DFT results

Ni6AlGaSi4 [P6/mmm] was studied in DFT-PBEsol, where its bulk modulus K equals 175 GPa.

MgNi2Si3 [I4/mmm] was studied in MS2, where its DOS near E_F (about ±0.4 eV) equals 0.478 states/eV per atom.

Within DFT-r2SCAN, Ag5Sn2 [P-1] (+1.6% (010) biaxial strain, out-of-plane dimension fixed) is found to have a DOS near E_F (about ±0.2 eV) of 0.313 states/eV per atom, a total energy per atom referenced to zero strain of 5.014 meV atom⁻¹ and a half-trace of the in-plane stress tensor (compression negative) of 2.496 GPa.

MoTlOCl4 [C2] (+1% uniaxial strain along [001]) was studied in r2SCAN50, where its highest spin magnetic moment among all atomic sites equals 0.943 Bohr magnetons.

TaWMo2C4 [P3m1] was studied in revTPSS (remark: doubtful: it includes the strain energy of another functional's geometry), where its E_form equals -0.27 eV per atom.

La2Ru2CPb2 [C2/m] was studied in r2SCAN+rVV10, where its DOS near E_F (about ±0.2 eV) equals 0.516 states/eV per atom.

Ir3Fe [Cmcm] was studied in N12, where its DOS near E_F (about ±0.4 eV) equals 1.160 states/eV per atom and its highest spin magnetic moment among all atomic sites equals 2.162 Bohr magnetons.

Within mTASK, Mg3Hg2Te5 [I-4m2] is found to have a CBM effective mass of 0.24 mₑ.

Within DFT-r2SCAN, Pb2HfNbO6 [Fm-3m] is found to have a DOS near E_F (about ±0.2 eV) of 0.432 states/eV per atom and a total energy with respect to the P4/mmm structure of 6.12 meV atom⁻¹.

Within DFT-PBEsol, CrRh6Ag [P4/mmm] is found to have a net spin moment of 0.06 μ_B/atom.

Within DFT-r2SCAN, RhSnTe [P2_1/c] ((010) in-plane biaxial strain of -3%) is found to have a volume of 21.7 A^3/atom.

C4H8N3O4P [P1] (at 4.5 gigapascals) was studied in r2SCAN+D3(BJ) (remark: doubtful), where its CBM effective mass equals 1.91 mₑ.